Calculated properties

the sodium magnesium neptunium selenide Na3Mg2NpSe6 in No. 12 was studied in DFT (r2SCAN), where its formation energy equals -1.43 eV per atom. CrAg2Se2F in No. 59 was studied in DFT (r2SCAN), where its formation energy equals -0.77 eV per atom.